DFT results

GaIn2BP4 in Pm; DFT (PBE) (remark: doubtful: the gap is so narrow that the bands may be inverted); electron band mass: 0.13 mₑ
HgZnSn2O6 in R3, +2.4% biaxial strain in the (0001) plane, other dimensions held; optB88-vdW (remark: doubtful: the gap is so narrow that the bands may be inverted); electron band mass: 0.09 mₑ
HgCdMgSe<sub>3</sub> in P3m1; r2SCAN meta-GGA; electron band mass: 0.08 mₑ
tetragonal zirconia, biaxial ε<sub>∥</sub> = -1.5%, (100) plane; DFT-LDA; electron band mass: 0.76 mₑ
SrBaF<sub>2</sub>Cl<sub>2</sub> in R-3m; DFT (PBE); electron band mass: 1.09 mₑ
YAlN2 in R-3m, on the lattice of YScN2; DFT (PBEsol); electron band mass: 0.35 mₑ
SnGe<sub>2</sub>Si<sub>3</sub>N<sub>8</sub> in C2, biaxial ε<sub>∥</sub> = +1%, (001) plane; WC; electron band mass: 0.30 mₑ
Cd2Zn3S4Se in R3m, -3.6% biaxial strain in the (0001) plane, other dimensions held; DFT (PBE); electron band mass: 0.13 mₑ